{"formula": "amorphous SiO2 with 4.1 OH per nm²", "case": "etch step (*O)2SiF2 + H2S(g) → (*O)SiF2(SH) + *OH (H2S breaking the Si-O back bond; once the site has reacted with 1 HF), at the Si that starts bonded to F at 1.57, F at 1.58, O at 1.60 and O at 1.61 Å, whose 1.61 Å bond breaks, 1.45 nm² cell", "xc": "transition-state theory on HSE06-D3(BJ)//r²SCAN+rVV10 with a CCSD(T) cluster correction", "remark": "r2SCAN+rVV10 missed its lab check on barriers; one patch of a glass that a learned potential made; one site of one small amorphous model; the surface is metastable, as it has a lower form", "log10 of the rate of crossing the barrier in s⁻¹ (from the gas at 1 Torr, per free site, 25 °C)": -25.5, "log10 of the rate of crossing the barrier in s⁻¹ (from the gas at 1 Torr, per free site, 250 °C)": -13.8, "log10 of the rate of crossing the barrier in s⁻¹ (from the gas at 1 Torr, per free site, 600 °C)": -7.3, "log10 of the rate constant of crossing the barrier in s⁻¹ (from the adsorbed state, 25 °C)": -21.8, "log10 of the rate constant of crossing the barrier in s⁻¹ (from the adsorbed state, 250 °C)": -7.6, "log10 of the rate constant of crossing the barrier in s⁻¹ (from the adsorbed state, 600 °C)": 0.0}
{"formula": "dimer-reconstructed (100) face of Si0.5Ge0.5 with OH bound to each dimer's silicon atom and H to its germanium partner, alternating sides along the row", "case": "etch step (*Ge)(*GeH)(*Si)Si(OH) + HF(g) → (*GeH)(*Si)SiF(OH) + *GeH (HF breaking the Si-Ge back bond), 1.22 nm² surface cell, reaction at Si breaking its 2.39 Å bond, initial-state bond distances 1.66 Å (O), 2.36 Å (Si), 2.39 Å (Ge) and 2.47 Å (Ge)", "xc": "transition-state theory on RPBE//r²SCAN+rVV10", "remark": "r2SCAN+rVV10 missed its lab check on barriers; one random arrangement of the alloy", "log10 of the rate of crossing the barrier in s⁻¹ (from the gas at 1 Torr, per free site, 25 °C)": -19.0, "log10 of the rate of crossing the barrier in s⁻¹ (from the gas at 1 Torr, per free site, 250 °C)": -9.8, "log10 of the rate of crossing the barrier in s⁻¹ (from the gas at 1 Torr, per free site, 600 °C)": -4.8, "log10 of the rate constant of crossing the barrier in s⁻¹ (from the adsorbed state, 25 °C)": -13.5, "log10 of the rate constant of crossing the barrier in s⁻¹ (from the adsorbed state, 250 °C)": -2.4, "log10 of the rate constant of crossing the barrier in s⁻¹ (from the adsorbed state, 600 °C)": 3.6}
{"formula": "hydroxylated monoclinic ZrO2(-111), with 4.5 bridging OH per nm²", "case": "reaction O-Zr(C5H5)(NMe2)2* + H2O → O-Zr(C5H5)(NMe2)(OH)* + HNMe2 (co-reactant's ligand exchange; following O-H* + ZrCp(NMe2)3 → O-Zr(C5H5)(NMe2)2* + HNMe2; the grafted Zr is bonded to two O of the surface), 1.33 nm² cell", "xc": "transition-state theory on HSE06-D3(BJ)//r²SCAN+rVV10", "remark": "r2SCAN+rVV10 missed its lab check on barriers; a higher saddle may lie on the way; the barrier may be largely the molecule's release from another site", "log10 of the rate of crossing the barrier in s⁻¹ (from the gas at 1 Torr, per free site, 300 °C)": -4.3, "log10 of the rate of crossing the barrier in s⁻¹ (from the gas at 1 Torr, per free site, 400 °C)": -3.4, "log10 of the rate constant of crossing the barrier in s⁻¹ (from the adsorbed state, 100 °C)": -11.0, "log10 of the rate constant of crossing the barrier in s⁻¹ (from the adsorbed state, 200 °C)": -6.0, "log10 of the rate constant of crossing the barrier in s⁻¹ (from the adsorbed state, 300 °C)": -2.7, "log10 of the rate constant of crossing the barrier in s⁻¹ (from the adsorbed state, 400 °C)": -0.4}
{"formula": "bilayer-stepped 4H-SiC(0001), otherwise H-saturated", "case": "reaction C2H4(g) → C2H4* (addition to dangling bonds; one C atom bonds to each site) at an atom of a step's edge and the lower terrace's nearest (bare C and bare Si), 2.62 nm² slab cell", "xc": "transition-state theory on RPBE//r²SCAN+rVV10", "remark": "r2SCAN+rVV10 missed its lab check on barriers", "log10 of the rate of crossing the barrier in s⁻¹ (from the gas at 1 Torr, per free site, 1100 °C)": 1.0, "log10 of the rate of crossing the barrier in s⁻¹ (from the gas at 1 Torr, per free site, 1350 °C)": 1.4, "log10 of the rate of crossing the barrier in s⁻¹ (from the gas at 1 Torr, per free site, 1600 °C)": 1.7}
{"formula": "mono-F-terminated Si(111), one F per top-layer Si", "case": "etch step (*Si)3SiF + HF(g) → (*Si)2SiF2 + *SiH (HF breaking the Si-Si back bond), lateral cell area of 1.15 nm²", "xc": "transition-state theory on HSE06-D3(BJ)//r²SCAN+rVV10", "remark": "r2SCAN+rVV10 missed its lab check on barriers", "log10 of the rate of crossing the barrier in s⁻¹ (from the gas at 1 Torr, per free site, 25 °C)": -24.2, "log10 of the rate of crossing the barrier in s⁻¹ (from the gas at 1 Torr, per free site, 250 °C)": -12.5, "log10 of the rate of crossing the barrier in s⁻¹ (from the gas at 1 Torr, per free site, 600 °C)": -6.2}
{"formula": "monolayer WS2", "case": "etch step ClF3(g) → ClF2 (near the surface, with no covalent bond to it) + F (on 1 S), where the ClF2 is held as an anion (ClF3 breaking its Cl-F bond), periodic slab with a lateral area of 1.39 nm²", "xc": "transition-state theory on r²SCAN+rVV10", "remark": "not checked against measurements", "log10 of the rate of crossing the barrier in s⁻¹ (from the gas at 1 Torr, per free site, 25 °C)": 1.2, "log10 of the rate of crossing the barrier in s⁻¹ (from the gas at 1 Torr, per free site, 250 °C)": 1.6, "log10 of the rate of crossing the barrier in s⁻¹ (from the gas at 1 Torr, per free site, 600 °C)": 2.1, "log10 of the rate constant of crossing the barrier in s⁻¹ (from the adsorbed state, 25 °C)": 6.7, "log10 of the rate constant of crossing the barrier in s⁻¹ (from the adsorbed state, 250 °C)": 9.4, "log10 of the rate constant of crossing the barrier in s⁻¹ (from the adsorbed state, 600 °C)": 10.8}
{"formula": "H-covered Si0.75Ge0.25(001)-2×1, coherently strained to Si (−1.0% in-plane strain)", "case": "reaction SiCl2(g) + H* → SiHCl2* (insertion in a surface bond) at a surface Si atom, 2.36 nm² slab cell", "xc": "transition-state theory on HSE06-D3(BJ)//r²SCAN+rVV10", "remark": "not checked against measurements; one random arrangement of the alloy", "log10 of the rate of crossing the barrier in s⁻¹ (from the gas at 1 Torr, per free site, 400 °C)": 2.2, "log10 of the rate of crossing the barrier in s⁻¹ (from the gas at 1 Torr, per free site, 600 °C)": 2.0, "log10 of the rate of crossing the barrier in s⁻¹ (from the gas at 1 Torr, per free site, 800 °C)": 2.0, "log10 of the rate of crossing the barrier in s⁻¹ (from the gas at 1 Torr, per free site, 1000 °C)": 2.0, "log10 of the rate constant of crossing the barrier in s⁻¹ (from the adsorbed state, 400 °C)": 6.6, "log10 of the rate constant of crossing the barrier in s⁻¹ (from the adsorbed state, 600 °C)": 7.9}
{"formula": "(0001)-oriented β-Si3N4 covered by NH2 and NH species at respective areal densities of 6.0 and 6.0 per nm²", "case": "etch step (*N)2(*NH)ZrF + H2O(g) → (*N)2ZrF(OH)···*NH2 (H2O adding across the Zr-N back bond (to *NH); Zr in place of the reacting Si atom; the site also has a dative bond to *NH), periodic slab with a lateral area of 1.50 nm²", "xc": "transition-state theory on rev-vdW-DF2//r²SCAN+rVV10", "remark": "r2SCAN+rVV10 missed its lab check on barriers", "log10 of the rate of crossing the barrier in s⁻¹ (from the gas at 1 Torr, per free site, 25 °C)": 5.2, "log10 of the rate of crossing the barrier in s⁻¹ (from the gas at 1 Torr, per free site, 250 °C)": 3.5, "log10 of the rate of crossing the barrier in s⁻¹ (from the gas at 1 Torr, per free site, 600 °C)": 2.7, "log10 of the rate constant of crossing the barrier in s⁻¹ (from the adsorbed state, 25 °C)": 7.0, "log10 of the rate constant of crossing the barrier in s⁻¹ (from the adsorbed state, 250 °C)": 9.6, "log10 of the rate constant of crossing the barrier in s⁻¹ (from the adsorbed state, 600 °C)": 11.0}
{"formula": "clean (111) surface of germanium in its 2×2 adatom reconstruction", "case": "reaction AsH3(g) → AsH2* + H* (dissociative adsorption; AsH2 goes to the Ge adatom and H to the Ge rest atom) at an adatom and the nearest rest atom (bare Ge and bare Ge), 1.66 nm² slab cell", "xc": "transition-state theory on HSE06-D3(BJ)//r²SCAN+rVV10", "remark": "r2SCAN+rVV10 missed its lab check on barriers", "log10 of the rate of crossing the barrier in s⁻¹ (from the gas at 1 Torr, per free site, 300 °C)": 2.5, "log10 of the rate of crossing the barrier in s⁻¹ (from the gas at 1 Torr, per free site, 400 °C)": 2.5, "log10 of the rate of crossing the barrier in s⁻¹ (from the gas at 1 Torr, per free site, 500 °C)": 2.5, "log10 of the rate constant of crossing the barrier in s⁻¹ (from the adsorbed state, 300 °C)": 8.3, "log10 of the rate constant of crossing the barrier in s⁻¹ (from the adsorbed state, 400 °C)": 8.8, "log10 of the rate constant of crossing the barrier in s⁻¹ (from the adsorbed state, 500 °C)": 9.1}
{"formula": "AlN(10-10) with each topmost Al capped by one OH and each topmost N by one H", "case": "etch step *Al + *OH + HCl(g) → *Al-Cl + H2O(g) (HCl turning OH into H2O), periodic slab with a lateral area of 0.93 nm²", "xc": "transition-state theory on rev-vdW-DF2//r²SCAN+rVV10", "remark": "not checked against measurements; a higher saddle may lie on the way; the saddle covers only a later part of the step; the surface is metastable, as it has a lower form", "log10 of the rate of crossing the barrier in s⁻¹ (from the gas at 1 Torr, per free site, 25 °C)": 1.1, "log10 of the rate of crossing the barrier in s⁻¹ (from the gas at 1 Torr, per free site, 250 °C)": 1.4, "log10 of the rate of crossing the barrier in s⁻¹ (from the gas at 1 Torr, per free site, 600 °C)": 1.6, "log10 of the rate constant of crossing the barrier in s⁻¹ (from the start of the path, 25 °C)": 1.8, "log10 of the rate constant of crossing the barrier in s⁻¹ (from the start of the path, 250 °C)": 6.5, "log10 of the rate constant of crossing the barrier in s⁻¹ (from the start of the path, 600 °C)": 9.1}
{"formula": "bare CoSi2(111), ending in a Si-Co-Si trilayer", "case": "etch step HBr(g) → Br (on 1 Co and 1 Si) + H (on 1 Co and 1 Si) (HBr breaking its H-Br bond), 1.10 nm² cell", "xc": "transition-state theory on r²SCAN+rVV10", "remark": "not checked against measurements", "log10 of the rate of crossing the barrier in s⁻¹ (from the gas at 1 Torr, per free site, 250 °C)": 4.7, "log10 of the rate of crossing the barrier in s⁻¹ (from the gas at 1 Torr, per free site, 600 °C)": 4.2}
{"formula": "clean InAs (111)B substrate with the (2×2) surface structure", "case": "reaction H2S(g) → SH* + H* (dissociative adsorption) at two atoms of one trimer (bare As and bare As), 1.92 nm² slab cell", "xc": "transition-state theory on RPBE//r²SCAN+rVV10", "remark": "r2SCAN+rVV10 missed its lab check on barriers", "log10 of the rate of crossing the barrier in s⁻¹ (from the gas at 1 Torr, per free site, 400 °C)": -9.0, "log10 of the rate of crossing the barrier in s⁻¹ (from the gas at 1 Torr, per free site, 550 °C)": -6.8, "log10 of the rate of crossing the barrier in s⁻¹ (from the gas at 1 Torr, per free site, 700 °C)": -5.2}
{"formula": "monoclinic HfO2(-111) ALD starting surface with 2.3 terminal hydroxyls and 2.3 bridging hydroxyls (OH) per nm²", "case": "reaction O-Hf(C5H5)(NMe2)2* + O3 → O-Hf(NMe2)2(C5H5O3)* (oxidant's insertion; following O-H* + HfCp(NMe2)3 → O-Hf(C5H5)(NMe2)2* + HNMe2; the grafted Hf is bonded to two O of the surface), 1.31 nm² slab cell", "xc": "transition-state theory on rev-vdW-DF2//r²SCAN+rVV10", "remark": "not checked against measurements; a barrierless path may exist; one determinant describes ozone poorly", "log10 of the rate of crossing the barrier in s⁻¹ (from the gas at 1 Torr, per free site, 100 °C)": 1.1, "log10 of the rate of crossing the barrier in s⁻¹ (from the gas at 1 Torr, per free site, 200 °C)": 1.2, "log10 of the rate of crossing the barrier in s⁻¹ (from the gas at 1 Torr, per free site, 300 °C)": 1.3, "log10 of the rate of crossing the barrier in s⁻¹ (from the gas at 1 Torr, per free site, 400 °C)": 1.4, "log10 of the rate constant of crossing the barrier in s⁻¹ (from the adsorbed state, 100 °C)": 8.2, "log10 of the rate constant of crossing the barrier in s⁻¹ (from the adsorbed state, 200 °C)": 8.9}